Crystal  Space group  System  Functional  Electronic density of states near the Fermi level (within about 0.4 eV) [states/eV per atom]
Ca6SnZn5  Immm  -  DFT-r2SCAN  0.526
SrMg2SnSi  I4mm  Sb substituting for Sn, 1 in 5  OFR2  0.338